With DD-PBE0 on HSE06 geometries, we obtain for Y on the Ge site (Y_Ge) in hexagonal GeO2 (charge 0, spin 1/2, about C1 symmetry, nucleus: Ge with 4 O at 1.74 Å, 3.69 Å from the atom with the most spin) (remark: a lower, rearranged state exists; the sign means little, as η is near 1) a ⁷³Ge NQCC (eQV_zz/h) of 11.3 MHz.